At the HSE level, Au₂NiLa₂ (No. 12) (remark: doubtful: it includes the strain energy of another functional's geometry) shows an energy of formation of -0.68 eV/atom.
According to MS0, a sheet of Zr4Se3Te5 (Pm) (1 layer) has a density of states within about 0.2 eV of the Fermi level of 0.165 states/eV per atom.
At the HSE06+D3(BJ) level, I_{Te} in TiHf₃Se₆Te₂ (No. 10) (sublattice concentration 1/4) shows a density of states within about 0.4 eV of the Fermi level of 0.252 states/eV per atom.
At the AM05 level, a (101̄0) slab of In₂La₆Sb (thickness ≈ 8 Å, indices referred to the ordered cell) shows a calculated band gap of 0.00 eV.